Computed values

## NH$_2$-covered SiO$_2$(101) in the α-cristobalite phase with an areal density of 4.9 NH$_2$/nm², reaction N-H* + RuCp2 → N-Ru(C5H5)* + CpH (RuCp2 = bis(cyclopentadienyl)ruthenium), 1.63 nm² cell
r²SCAN+rVV10 results
remark: not checked against measurements; the slab has a lower form; the surface is metastable, as it has a lower form
reaction energy (from the separated reactants to the adsorbed products): 1.02 eV
reaction energy (from the separated reactants to the separated products): 2.28 eV
desorption energy of the gaseous product: 1.26 eV

## a-HfO$_2$ with an OH site density of 6.7 sites/nm², reaction O-H* + InMe3 → O-InMe2* + CH4 (InMe3 = trimethylindium) at a full inhibitor layer of (dimethylamino)trimethylsilane (bound by SiMe3(NMe2) + H* → SiC3H9* + C2H7N; 2.5 per nm²), 1.19 nm² cell, gas at 10 Pa
transition-state theory on optB88-vdW//r²SCAN+rVV10 results
remark: not checked against measurements; one patch of a glass that a learned potential made; with estimated vibrations
Arrhenius activation energy of the reaction from the adsorbed state (250 °C): 0.49 eV
log10 of the rate constant of the reaction from the adsorbed state in s⁻¹ (250 °C): 8.5
log10 of the reverse rate constant in s⁻¹ (250 °C): 0.8
log10 of the reaction probability per collision (250 °C): -6.4

## clean Cu(100) surface, full inhibitor layer of butanethiol (bound by BuSH → C4H9S* + ½ H2), 1.01 nm² cell, 5.9 molecules per nm²
r²SCAN+rVV10 results
remark: this method missed its lab check on layers' densities and losses
mean reaction energy per molecule: -1.80 eV

## clean Mo(110) surface, reaction MoO2Cl2 → MoO2Cl* + Cl* at a full inhibitor layer of phenylphosphonic acid (bound by PhPO3H2 → PC6H6O3* + ½ H2; 2.0 per nm²), 1.54 nm² cell
optB88-vdW//r²SCAN+rVV10 results
remark: not checked against measurements; an unconfirmed saddle; other bonds change too
transition-state energy (relative to the separated reactants): -1.21 eV
activation barrier (from the adsorbed state): 1.10 eV